DFT results

compound, system, functional, remark, result
a-InGaZnO4, "O atom (bonded to 1 In and 2 Ga; to 2 Ga and 1 Zn without the defect; 2.51 Å from the defect) at an O vacancy (charge 0; the missing O was bonded to 1 In, 1 Ga and 1 Zn; nearest metals Zn at 1.7 Å, Ga at 1.7 Å, In at 2.5 Å, Ga at 2.6 Å and In at 2.9 Å)", r²SCAN, such values missed their lab check; a learned potential made the glass; includes a lasting rearrangement of the glass, C_Q(¹⁷O) 4.79 MHz; asymmetry parameter of the nuclear quadrupole interaction 0.45
(102) twin boundary in monoclinic ZrO2, -, PBEsol, not checked against measurements, separation energy 1.80 J m-2
Si–Si oxidation by HO2⁻(aq) in silicon modeled as the Si(SiH3)3-SiH3 cluster, "3 further explicit waters, etchant at 1 mol/L, multistep oxidation", ωB97M-V/SMD//B3LYP-D4, this method missed its lab check, "ΔE‡_elec(gas) contribution to ΔG‡ (25 °C) -135.0 kJ/mol; implicit-solvent correction to the activation free energy at 25 °C 109.2 kJ/mol; ZPE correction to the activation free energy at 25 °C 9.7 kJ/mol; thermal enthalpy part of the Gibbs energy barrier at 25 °C -0.5 kJ/mol; entropic component of the activation free energy (−TΔS, 25 °C) 53.9 kJ/mol"
interstitial H in amorphous In-Ga-Zn oxide (In:Ga:Zn = 2:2:1), "charge -1, with H bonded to In at 1.89 Å, In at 1.91 Å, and 2.62 Å from the nearest O", r²SCAN, a learned potential made the glass; this method's wavenumbers just missed their lab check, ω_max of H (harmonic) 1560 1/cm; net Bader charge of H -0.48 e
the aqueous cleavage of the Si-O bond of Si(OH)2F-OSi(OH)3 (a cluster model of SiO2) by HF with H3O⁺, "3 further explicit waters, etchant at 1 mol/L, its parts already together, associative path", DLPNO-CCSD(T)/CBS//B3LYP-D4 plus ωB97M-V/SMD solvation, this method missed its lab check, "free energy of the pre-reaction complex with respect to the isolated reactants at 25 °C 29.5 kJ/mol; ΔG at 25 °C from the separated reactants to the first transition state (Si–F bond formation with hydrogen transfer) 47.9 kJ/mol; ΔG of the first intermediate (adduct) vs. separated reactants at 25 °C 34.7 kJ/mol; Gibbs free energy of the second transition state (H transfer) relative to the separated reactants at 25 °C 37.8 kJ/mol; G_rel of intermediate 2 (adduct, 25 °C, reference: reactants at infinite separation) 33.4 kJ/mol; Gibbs free energy of TS3 (Si-O bond cleavage) relative to the separated reactants at 25 °C 35.7 kJ/mol"
"transfer of one hydrogen atom from NH3* to the surface, leaving NH2*, on Rh(111) initially covered with 1.3 Cp rings/nm²", 1.57 nm² cell, r2SCAN+rVV10//rev-vdW-DF2, the same calculation in rev-vdW-DF2 missed its lab check on clean surfaces' barriers; the slab's lower magnetic state isn't used, "E_TS − E_IS, with the adsorbed reactant as initial state 1.36 eV; E_TS − E(separately adsorbed products) 1.39 eV; transition-state energy relative to the gas-phase reactant 0.27 eV"
Hf(OMe)4 adsorbed on amorphous HfO2 with 6.7 OH per nm², "coverage 0.84 per nm², intact", rev-vdW-DF2//r2SCAN+rVV10, "not checked against measurements; one small patch, and a learned potential made the glass; counts from the monomer, though the vapour can be largely dimers", binding energy to the surface (negative if bound) -2.75 eV
elementary step Al(CH3)* → Al* + CH3* on the (10-11) surface of ruthenium, -, RPBE//rev-vdW-DF2, this method puts whole depositions too far uphill, reaction energy at infinite separation of the adsorbed species 0.31 eV
trivalent silicon defect bonded to three Si atoms near the interface of ZrO2/SiO2 on Si(001), "0.7 Å into the Si from interface 4, the lower (001) face of Si against SiO2", TASK, one site in one model; one charge is only metastable; the same calculation in HSE06 failed its lab check, Fermi energy relative to the Si VBM at which charge states +1 and 0 are equally stable -0.30 eV
free pair of neutral iron and rubidium atoms, "lowest electronic state found, classical scattering by the repulsive part of the potential, Fe striking Rb at rest, by laboratory energy", scalar-relativistic r2SCAN, not checked against measurements, nuclear stopping cross section at 165 eV 299 eV Å²; nuclear stopping cross section at 496 eV 563 eV Å²; nuclear stopping cross section at 1653 eV 1040 eV Å²; nuclear stopping cross section at 4960 eV 1570 eV Å²
reaction AlCpCl* → Al(Cp)* + Cl* on Al-terminated Al3Ta(110), -, rev-vdW-DF2, this method missed its lab check; the top lies below the separated reactants or products, "E_TS − E_IS, with the adsorbed reactant as initial state 0.32 eV"
GaN, "substitutional Ge impurity at the N site (Ge_N), net spin 1 μB at charge +4 and 2 μB at charge +3, in a metastable form at charge +4", DD-r2SCAN, it has rearranged away from the named sites; one charge is never the lowest (negative U); the same atoms are lower as another defect; the spin is unsure; such values missed their lab check, "E_em for electron capture at q = +4 (vertical, if radiative) 1.31 eV; vertical hole photoionization energy of the defect in charge state +4 2.38 eV"
AlMe2Cl adsorbed on bare MgO(100), "coverage 0.71 per nm², intact", rev-vdW-DF2//r2SCAN+rVV10, "not checked against measurements; counts from the monomer, though the vapour can be largely dimers", binding energy to the surface (negative if bound) -1.94 eV
"aqueous oxidation of the Si-H bond of Si-H at a corner of a ten-atom cage cut from silicon and capped with H, as on a (111) face (a cluster model of silicon) by H2O2", "3 further explicit waters, etchant at 1 mol/L, multistep oxidation", ωB97M-V/SMD//B3LYP-D4, this method missed its lab check, "relative electronic energy of the pre-reactive complex (separated reactants set to zero) -22.9 kJ/mol; ΔE_elec of TS1 (Si–O formation, 2 H transfers) vs. separated reactants 53.7 kJ/mol; electronic energy of the adduct intermediate relative to the separated reactants 52.1 kJ/mol; electronic energy of the second transition state relative to the separated reactants (H-O forms, Si-H breaks and O-O breaks) 97.6 kJ/mol; ΔE_el(separated reactants → product complex) -438.3 kJ/mol"
amorphous oxide with a metal composition of In:Ga:Zn = 4:1:1, "O atom (bonded to 2 In, 1 Ga and 1 Zn; 3.59 Å from the defect) at interstitial H (charge +1; as a hydroxyl; nearest metals Ga at 2.4 Å, In at 2.6 Å, In at 2.6 Å, In at 2.9 Å and Ga at 3.2 Å)", LAK on r2SCAN geometries, such values missed their lab check; a learned potential made the glass, C_Q(¹⁷O) 1.65 MHz
F on O's site in amorphous In-Ga-Zn oxide (In:Ga:Zn = 5:1:6), "mean over sites, Fermi level at the conduction band minimum, against ½F2 and ½O2", HSE06 (relaxed in HSE06), "a learned potential made the glass; not checked against measurements; some sites trap no further electrons; some of its traps are shallow in r2SCAN, and may ionise in a larger cell", energy of formation for charge state -1 0.52 eV
the (130) twin boundary in C54 TiSi2, with a the shortest axis and c the longest, RPBE, not checked against measurements, GB energy 0.668 J m-2
Pt_3 on clean ZrN(100), "lowest form found, unreacted with the surface", PBEsol, the same calculation in r2SCAN+rVV10 missed its lab check, island binding energy per atom with respect to well-separated adatoms (> 0 if bound) 0.49 eV; detachment energy of one atom to an isolated adatom 1.16 eV; ΔE per atom relative to bulk metal 0.73 eV
"a 4-atom W cluster on TiN(111), with a full layer of F in the places of the next N", -, r2SCAN+rVV10, "a lower structure may have been missed; an idealized termination; this method missed its lab check; reactions weren't searched for, so a lower one may exist", energy of the surface-bond-breaking configuration relative to the lowest-energy intact configuration -7.31 eV
conversion of NH3 + Si(NH2)3(N(SiH3)2) to Si(NH2)4 + SiH3(NHSiH3) in water, "undissociated molecules at 1 mol/L in pure water, no explicit solvent", LC-ωPBE-D3(BJ)/SMD//B3LYP-D4, checked against only a few measurements, ΔG at 25 °C 15.4 kJ/mol
single Ni_Mo defect on a site 2.3 Å under the stepped (321) surface of Mo, -, RPBE on rescaled rev-vdW-DF2 geometries, the same calculation in rev-vdW-DF2 missed its lab check on pure metals, "substitution energy E_sub (Ni from FM bulk Ni, Mo to bulk Mo) 0.93 eV; E_seg (vs. equivalent site 4.0 Å deep, negative when this site is preferred) 0.13 eV"
rock salt GaN with Sc on 16.7% of the cation sites, "stress-free, one quasi-random Ga40Sc8N48 cell", r²SCAN, the same calculation in r2SCAN+rVV10 missed its lab check, relative energy with respect to the wurtzite phase 639.8 meV per formula unit
Cu(100) (clean surface), "ordered monolayer of the alkyne C6H10 (R-C≡CH → RCC* + ½ H2, R = butyl), 3.94 molecules per nm², 1 per cell", r2SCAN+rVV10 on rev-vdW-DF2 geometries, this kind of calculation missed its lab check; such changes were mostly too negative, work function shift relative to the uncoated surface -1.60 eV
amorphous SiO2 with 4.1×10¹⁴ OH/cm², "(1,3-cyclohexadiene)(p-cymene)ruthenium adsorbed on a full inhibitor layer of acetic acid (bound by AcOH + OH* → C2H3O2* + H2O; 3.4 per nm²), less one molecule per cell,, 1.45 nm² cell, gas at 10 Pa", transition-state theory on HSE06-D3(BJ)//r2SCAN+rVV10, not checked against measurements; one patch of a glass that a learned potential made; the slab has a lower form; with estimated vibrations, "log10 of the equilibrium fractional coverage by the intact molecule at 250 °C, ignoring reactions -6.4"
an N dangling bond (backed by two Si) near the interface of Si3N4 on the polar faces of GaN, "1.8 Å into the amorphous Si3N4 from interface 2, the N face, (000-1), of GaN against Si3N4, total charge 0, reaction: N-H → bare N + H on a nearby anion", HSE06 + transition-state theory with a kT/h prefactor, one path at one site in one model; not checked against measurements, "decadic logarithm of the forward rate constant in 1/s, corrected for zero-point energy, at 125 °C -1.3; decadic logarithm of the forward rate constant in 1/s, corrected for zero-point energy, at 400 °C 4.8; decadic logarithm of the ZPVE-corrected rate constant of the reverse reaction in s⁻¹ at 125 °C 0.1; decadic logarithm of the ZPVE-corrected rate constant of the reverse reaction in s⁻¹ at 400 °C 5.6"
Si, "Cl-vacancy pair (Cl_i–V_Si), net spin 0 μB at charge +1 and 1 μB at charge 0", HSE06, may be a broken-symmetry spin state; such values missed their lab check, luminescence band width at 0 K for capture of a hole by the defect with charge 0 0.08 eV
non-crystalline Ga-Zn oxide of metal composition Ga:Zn = 5:1, "O atom (bonded to 2 Ga and 1 Zn; 2.71 Å from the defect) at interstitial H (charge -1; as H on metal; nearest metals Ga at 1.6 Å, Ga at 2.1 Å, Ga at 3.0 Å, Ga at 3.1 Å and Zn at 3.3 Å)", LAK on r2SCAN geometries, such values missed their lab check; a learned potential made the glass; usually not the lowest form at this charge; includes a lasting rearrangement of the glass, C_Q(¹⁷O) 4.45 MHz
GeH4 adsorbed on bare NiAl(110), "coverage 1.08 per nm², reacted: split into GeH3 (on Ni) and H (on Ni), 1 Ge-H bond opened", r2SCAN+rVV10, this method missed its lab check; other products may be lower, reactive adsorption energy from the gas (negative if exothermic) -1.41 eV
gas-phase dissociative ionization e⁻ + n-C3F7 → CF3CF2CF + F⁺ + 2 e⁻, parent molecule: heptafluoropropyl radical, ωB97M-V//ωB97X-D3(BJ), not checked against measurements, thermochemical threshold E_th(0 K) 22.16 eV
gas-phase dissociation TiCp2Me2 → TiCpMe2 + Cp, -, B2GP-PLYP-D3(BJ)//ωB97X-D3(BJ), not checked against measurements, energy required to break the bond at T = 0 K 3.61 eV
gas-phase reaction MoOF4 + SiH(OSiH3)3 → MoO(Si(OSiH3)3)F3 + HF, second reactant: a molecular model of a hydride; surface modeled: silica, ωB97M-V//ωB97X-D3(BJ), not checked against measurements, "ΔH_r(T = 298 K) 79.8 kJ/mol; reaction Gibbs free energy (T = 100 °C, p = 1 bar) 89.0 kJ/mol; reaction Gibbs free energy (T = 200 °C, p = 1 bar) 91.3 kJ/mol; reaction Gibbs free energy (T = 300 °C, p = 1 bar) 93.4 kJ/mol; reaction Gibbs free energy (T = 400 °C, p = 1 bar) 95.3 kJ/mol"
electron ionization of gaseous MgCl(SH) with neutral loss of MgCl to leave SH⁺ and 2 free electrons, -, PBE0-D3(BJ)//ωB97X-D3(BJ), not checked against measurements, thermochemical threshold E_th(0 K) 13.77 eV